DFT results

| Compound | Space group | Case | Method | Remark | Result |
|---|---|---|---|---|---|
| PbSnS2 | C2/m | (010) surface, 8.2 Å film | r2SCAN+SOC | doubtful: the cells may differ in a second way, such as a distortion that only some of them made, so their differences needn't come from the stated change | electron affinity (EA) 3.63 eV |
| orthorhombic SrPb₂F₆ | Immm | (001) surface plane, 6.2 Å film | r2SCAN+rVV10+SOC | - | E_surf 0.43 J m-2 |
| rhombohedral Rb₂KAu₃Bi₂ | R3̄m | point defect Se_Bi, 1 in 8 | r2SCAN | doubtful | substitution energy E_sub -0.52 eV |
| orthorhombic In₈PAs₆Sb | Fmm2 | point defect Ge_In (next to 2 As, 1 P and 1 Sb), 1 in 16 | HSE06 | doubtful: it includes the strain energy of another functional's geometry | substitution energy E_sub 1.48 eV |
| tetragonal PdSi₃P₄ | I4̄2m | neutral point defect P_Si (site 1 of 2), 32-atom cell | r2SCAN | - | calculated maximum bandgap in the neighbourhood of the Fermi energy 0.433 eV; calculated electronic gap between occupied and empty levels 0.000 eV |
| rhombohedral magnesium orthogermanate (Mg₂GeO₄) | R3̄ | neutral point defect V_Mg (site 2 of 2), 42-atom cell, from the pure elements | PET-OMat-S+D3(BJ) (machine-learned potential) | - | E_f 8.43 eV |
| hexagonal Hf₃C₂Sb | P6₃/mmc | neutral point defect Cᵢ, 36-atom cell | MS0 | - | near-Fermi-level density of states (DOS, window half-width ≈ 0.4 eV) 0.293 states/eV per atom |
| mu-phase Ta₇Ni₆ | - | (101̄1) surface plane, 4.2 Å film | r2SCAN+rVV10 | - | near-Fermi-level density of states (DOS, window half-width ≈ 0.2 eV) 0.979 states/eV per atom |
| hexagonal MgYAu₂ | P6₃/mmc | (101̄0) surface plane, 4.0 Å film | r2SCAN | - | near-Fermi-level density of states (DOS, window half-width ≈ 0.2 eV) 0.659 states/eV per atom |
| Sc2Rh5B2Si | P4/mbm | Bi substituting for Si, 1 in 4 | r2SCAN+SOC | - | substitution energy E_sub 2.51 eV |
| hexagonal VCoSi | P6₃mc | (112̄0) surface plane, 5.8 Å film | PBEsol | - | near-Fermi-level density of states (DOS, window half-width ≈ 0.2 eV) 1.314 states/eV per atom |
| orthorhombic LaPdIn₄ | Cmcm | (110) surface plane, 8.8 Å film | r2SCAN | - | near-Fermi-level density of states (DOS, window half-width ≈ 0.2 eV) 0.636 states/eV per atom |
| GaAl5P2As4 | P3m1 | neutral Ga-on-Al antisite (site 5 of 5), 48-atom cell, from the pure elements | WC | doubtful: it includes the strain energy of another functional's geometry | E_f 0.42 eV |
| IrRhPd | P-3m1 | (10-10) surface, 4.7 Å film | HSE06 | - | calculated bandgap energy 0.00 eV |
| tetragonal KAgC₂ | P4₂/mmc | - | LDA | - | calculated bandgap energy 2.51 eV |
| L12 Ni₃Ge | - | (111) surface plane, 6.1 Å film | r2SCAN | - | near-Fermi-level density of states (DOS, window half-width ≈ 0.2 eV) 1.158 states/eV per atom |
| monoclinic Ag₂PdO₂ | C2/m | (110) surface plane, 11.3 Å film | r2SCAN+rVV10 | - | calculated bandgap energy 0.36 eV |
| CsCl-type ruthenium aluminide | - | point defect Hf_Al, 1 in 16 | PBEsol | - | substitution energy E_sub -0.33 eV |
| hexagonal Ba₃MnN₃ | P6₃/m | - | PBEsol | - | calculated bandgap energy 0.00 eV |
| cubic Sc₄Si₃ | I4̄3d | point defect As_Si, 1 in 12 | TM | doubtful: it includes the strain energy of another functional's geometry | substitution energy E_sub -1.24 eV |
| orthorhombic FrPbBi | Imm2 | (010) surface plane, 7.2 Å film | PBEsol | - | ionization energy 3.41 eV |
| ε-Ag₃Sn | - | (100) surface plane, 7.2 Å film | LDA | - | work function 4.79 eV |
| hexagonal Ba₂CuZn | P6₃/mmc | (101̄0) surface plane, 3.9 Å film | r2SCAN | - | calculated bandgap energy 0.00 eV |
| BaCa2MgSnSiO8 | P3 | - | HSE06 | - | theoretical density 4.531 g cm⁻³; mean distance to the closest neighbouring atom 1.931 angstrom; length of lattice vector a 5.570 angstrom; unit cell dimension c 7.046 angstrom; avg. distance from Si to its 4 NNs 1.650 angstrom; avg. distance from Sn to its 4 NNs 1.923 angstrom |
| monoclinic Hf₆TiC₅N₂ | Cm | neutral point defect V_Hf (site 4 of 6), 42-atom cell | HSE03 | - | near-Fermi-level density of states (DOS, window half-width ≈ 0.4 eV) 0.200 states/eV per atom |
| cubic LiNbFeSn | F4̄3m | (110) surface plane, 8.6 Å film | PBEsol | - | maximum atom-resolved spin moment 1.709 μ_B |
| Cu2CdSnS4 | Pmn21 | Hg substituting for Cd, 1 in 4 | r2SCAN | - | length of lattice vector a 7.853 angstrom; cell length b 6.725 angstrom; unit cell dimension c 6.436 angstrom; mean distance between the dopant and its 4 nearest neighbours 2.576 angstrom; per-atom volume change ΔV/V0 0.180 % |
| orthorhombic MgHg₄SeTe₄ | Imm2 | neutral point defect V_Te (site 3 of 4), 30-atom cell | HSE06 | - | calculated maximum bandgap in the neighbourhood of the Fermi energy 0.994 eV; calculated electronic gap between occupied and empty levels 0.994 eV |
| orthorhombic YNiGa | Pnma | (010) surface plane, 8.5 Å film | HSE12 | doubtful: it includes the strain energy of another functional's geometry | E_surf 1.39 J m-2 |
| Sn₂PtS₄Se₂ | - | neutral point defect V_Sn (next to 3 S and 3 Se) in a sheet, 27-atom cell | PBEsol | doubtful | electron affinity (EA) 5.29 eV |
| hafnon (hafnium silicate) | - | point defect Ag_Hf, 1 in 6 | r2SCAN | - | length of lattice vector a 6.559 angstrom; unit cell dimension c 6.027 angstrom; mean distance between the dopant and its 8 nearest neighbours 2.297 angstrom; per-atom volume change ΔV/V0 1.134 % |
| trigonal Ni₅AgIn₉ | P31m | neutral point defect V_In (next to 1 Ag, 6 In and 5 Ni), 30-atom cell, from the pure elements | PBEsol | - | E_f 1.66 eV |